Calculations on MgNb2O6 [C2/m] with HSE yield a density ρ of 4.571 g/cm³, a nearest-neighbor distance averaged over all atoms of 1.863 Å, a length of lattice vector a of 9.824 Å, a unit cell dimension b of 3.746 Å, a lattice parameter c of 6.677 Å and an angle between the a and c axes of the conventional cell of 115.1 °. As measured, MgNb2O6 (magnocolumbite, Pbcn) has a density of 4.99 g/cm³.

Calculations on AgSn [#63] with GGA-PBEsol yield a density ρ of 8.783 g/cm³, a nearest-neighbor distance averaged over all atoms of 2.845 Å, a length of lattice vector a of 3.661 Å, a unit cell dimension b of 10.51 Å, a lattice parameter c of 4.453 Å and an average of the 13 shortest interatomic distances from the Sn site of 3.274 Å.

With GGA-PBEsol, we obtain for CaGa$_3$ [#221] a density ρ of 5.367 g/cm³, a nearest-neighbor distance averaged over all atoms of 3.010 Å, a length of lattice vector a of 4.256 Å and an average of the 12 shortest interatomic distances from the Ga site of 3.010 Å.

With r²SCAN, we obtain for AuCu$_2$AsTe$_4$ [#121] a density ρ of 6.805 g/cm³, a nearest-neighbor distance averaged over all atoms of 2.586 Å, a length of lattice vector a of 6.106 Å, a lattice parameter c of 11.90 Å and an average of the 4 shortest interatomic distances from the Au site of 2.713 Å.

With r²SCAN, we obtain for Mo2Rh3Ag3 [Amm2] a density ρ of 11.12 g/cm³, a nearest-neighbor distance averaged over all atoms of 2.656 Å, a length of lattice vector a of 4.531 Å, a unit cell dimension b of 5.603 Å, a lattice parameter c of 9.700 Å and an average of the 12 shortest interatomic distances from the Rh site of 2.789 Å.

Calculations on K3RbBr4F4 [Amm2] with r²SCAN yield a density ρ of 3.362 g/cm³, a nearest-neighbor distance averaged over all atoms of 2.501 Å, a length of lattice vector a of 5.512 Å, a unit cell dimension b of 5.513 Å, a lattice parameter c of 19.45 Å and a K–neighbour distance averaged over the 5 closest atoms of 2.733 Å.

Calculations on Li$_3$Ga [#225] (-3.6% biaxial strain in the (110) plane) with r²SCAN yield a density ρ of 2.509 g/cm³, a nearest-neighbor distance averaged over all atoms of 2.644 Å, a distance from gallium to the closest atom in its first coordination shell of 2.650 Å, a longest Ga bond length in the first coordination shell of 2.732 Å and an out-of-plane strain normal to (110) of 1.269 %.

Calculations on Sr$_3$CaF$_8$ [#221] with r²SCAN yield a density ρ of 4.068 g/cm³, a nearest-neighbor distance averaged over all atoms of 2.429 Å, a length of lattice vector a of 5.705 Å, a Ca–neighbour distance averaged over the 8 closest atoms of 2.408 Å and a Sr–neighbour distance averaged over the 8 closest atoms of 2.492 Å.

With r²SCAN, we obtain for Ca$_2$SeTe [#187] a density ρ of 3.289 g/cm³, a nearest-neighbor distance averaged over all atoms of 3.016 Å, a length of lattice vector a of 5.224 Å, a lattice parameter c of 6.126 Å and an average of the 4 shortest interatomic distances from the Ca site of 3.028 Å.

With r²SCAN, we obtain for SeO$_3$ [#182] a density ρ of 5.747 g/cm³, a nearest-neighbor distance averaged over all atoms of 1.833 Å, a length of lattice vector a of 4.509 Å, a lattice parameter c of 4.167 Å and an average of the 6 shortest interatomic distances from the Se site of 1.833 Å. As measured, SeO3 (P-421c) has a density of 3.44 g/cm³.

With GGA-PBEsol, we obtain for Tl$_4$Pt$_2$S$_2$TeSe [#8] a density ρ of 9.675 g/cm³, a nearest-neighbor distance averaged over all atoms of 2.705 Å, a length of lattice vector a of 8.267 Å, a unit cell dimension b of 9.337 Å, a lattice parameter c of 7.333 Å and an angle between the a and c axes of the conventional cell of 116.3 °.

Calculations on Pt$_2$CuGa [#47] with r²SCAN yield a density ρ of 15.58 g/cm³, a nearest-neighbor distance averaged over all atoms of 2.653 Å, a length of lattice vector a of 2.837 Å, a unit cell dimension b of 3.492 Å, a lattice parameter c of 5.631 Å and an average of the 12 shortest interatomic distances from the Ga site of 2.711 Å.